DFT results

| compound | space group | theory | result |
|---|---|---|---|
| tetragonal SrAu<sub>2</sub>GaSn | I-4m2 | r2SCAN | density of states at the Fermi level with spin-orbit coupling 0.40 per eV per atom |
| triclinic C<sub>24</sub>H<sub>28</sub>N<sub>2</sub>O<sub>6</sub> | P-1 | r2SCAN+rVV10 | calculated band-gap energy 2.73 eV |
| rhombohedral Sr<sub>3</sub>Y<sub>3</sub>MgS<sub>8</sub> | R-3m | r2SCAN+rVV10 | principal EFG component V<sub>zz</sub> at the Sr site -3.12 ×10²¹ V/m²; electric field gradient asymmetry η at the strontium nucleus 0.53; magnitude of e²qQ/h at the Sr site 23.0 MHz; maximum strontium nuclear quadrupole resonance (NQR) frequency 3.75 MHz; principal EFG component V<sub>zz</sub> at the Y site 2.77 ×10²¹ V/m²; electric field gradient asymmetry η at the yttrium nucleus 0.86 |
| tetragonal Ba<sub>2</sub>Pt<sub>3</sub>AgZn<sub>4</sub> | P-4m2 | r2SCAN | N_5d(E<sub>F</sub>) of Ba in states/(eV·Ba atom) 0.46; N_5d(E<sub>F</sub>) of Pt in states/(eV·Pt atom) 0.22; N_4d(E<sub>F</sub>) of Ag in states/(eV·Ag atom) 0.035; N_3d(E<sub>F</sub>) of Zn in states/(eV·Zn atom) 0.006 |
| monoclinic La<sub>2</sub>Fe<sub>2</sub>O<sub>5</sub>S<sub>2</sub> | C2/m | r2SCAN | mean net atomic charge of La from Bader analysis 2.05 e; mean net atomic charge of Fe from Bader analysis 1.77 e; mean net atomic charge of O from Bader analysis -1.24 e; mean net atomic charge of S from Bader analysis -0.73 e |
| trigonal Fr<sub>2</sub>GeF<sub>6</sub> | P-3m1 | r2SCAN shifted to the HSE06 gap+SOC | long-wavelength refractive index 1.52; optical permittivity ε<sub>opt</sub> 2.31; refractive index at a wavelength of 589 nm 1.53; double refraction at long wavelengths 0.007; double refraction for 589 nm light 0.007; Abbe's number 87 |
| Ti2Mo | Pnma | r2SCAN | ρλ product along the least favorable axis 15.7 ×10⁻¹⁶ Ω m² |
| orthorhombic Bi<sub>3</sub>AlS<sub>6</sub> | Cmc2<sub>1</sub> | r2SCAN+rVV10 | principal EFG component V<sub>zz</sub> at the Al site -1.24 ×10²¹ V/m²; electric field gradient asymmetry η at the aluminum nucleus 0.04; magnitude of e²qQ/h at the Al site 4.40 MHz; maximum aluminum nuclear quadrupole resonance (NQR) frequency 1.32 MHz |
| monoclinic Bi<sub>2</sub>WO<sub>4</sub>(TeO<sub>3</sub>)<sub>2</sub> | C2/c | r2SCAN+rVV10 | Bi 6s PDOS per atom integrated over occupied states 1.8; occupied Bi 6s band centre relative to the VBM -8.07 eV; Bi 6p PDOS per atom integrated over occupied states 1.2; occupied Bi 6p band centre relative to the VBM -4.12 eV; W 5d PDOS per atom integrated over occupied states 3.1; occupied W 5d band centre relative to the VBM -4.42 eV |
| tetragonal La<sub>2</sub>MgGa | P4/mmm | r2SCAN | Ga 4p PDOS per atom integrated over occupied states 2.2; centroid of the occupied Ga 4p PDOS (E<sub>F</sub> = 0) -1.27 eV |
| orthorhombic CaAgBi | Pnma | r2SCAN+rVV10 | average Bader volume of Ca 15.2 Å³; average Bader volume of Ag 24.0 Å³; average Bader volume of Bi 39.1 Å³ |
| monoclinic GaNpSn<sub>2</sub>Br<sub>8</sub> | P2/m | HSE06 | calculated band-gap energy 2.66 eV |